Calculated properties

Crystal & Symmetry & Theory & Result \\
\hline
InPSe₃S & #1 & r²SCAN+rVV10 shifted to the HSE06 gap & computed absorption onset energy minus bandgap 0.42 eV; optical absorption edge at 10 μm⁻¹ (direct transitions only) 3.27 eV; optical absorption coefficient for vertical transitions at a wavelength of 589 nm 0.00 per μm; η_max of an ideal 0.5 μm thick solar cell (direct transitions only) 4.4 % \\
Ca₃HfRh₄ & #123 & r²SCAN & DOS at EF with SOC 0.40 per eV per atom; E_coh (SOC) 4.69 eV per atom \\
EuH₂P₂O₇ & #15 & r²SCAN & formation enthalpy -2.29 eV per atom \\
Ba₃Ni₂Al₂ & #57 & r²SCAN & average atomic basin volume of barium from Bader analysis 29.8 Å^3; average atomic basin volume of nickel from Bader analysis 24.8 Å^3; average atomic basin volume of aluminum from Bader analysis 26.3 Å^3 \\
Pb₂MnI₆ & #162 & r²SCAN+U+rVV10 & size of the spin moment per manganese atom with spin-orbit interaction included 4.65 μB \\
NiBi₂ & #62 & r²SCAN+rVV10 & computed SOC-corrected band gap 0.00 eV \\
FrTi₂Cl₇ & #11 & r²SCAN+U+rVV10 & mean-field transition temperature TMF 51 K; ΘCW -40 K; bandwidth of the spin-wave dispersion 17 meV; maximum magnon velocity v_max 6.8 km/s \\
Cs₄AmF₁₀ & #12 & HSE & computed Eg (direct) 2.48 eV \\
KBiSe₂ & #166 & r²SCAN+rVV10 & average atomic basin volume of potassium from Bader analysis 21.5 Å^3; average atomic basin volume of bismuth from Bader analysis 23.9 Å^3; average atomic basin volume of selenium from Bader analysis 37.2 Å^3 \\
layered Li₂MnO₃ & - & r²SCAN+U & second-order elastic constant C44 61.3 GPa; second-order elastic constant C55 65.8 GPa; second-order elastic constant C66 119 GPa; second-order elastic constant C15 15.8 GPa; second-order elastic constant C25 -11.0 GPa; second-order elastic constant C35 1.4 GPa \\
Cs2BaI2Cl2 & I4/mmm & r²SCAN+rVV10 shifted to the HSE06 gap & long-wavelength limit of the optical refractive index n∞ 1.69; electronic contribution to the dielectric constant 2.87; refractive index at 589 nm 1.73; double refraction at long wavelengths 0.038; optical anisotropy Δn (589 nm) 0.044; νd 29 \\
Ba2HfVS6 & Fm-3m & r²SCAN & size of the spin moment per vanadium atom with spin-orbit interaction included 1.18 μB; total spin moment (SOC included) 1.02 μB per formula unit \\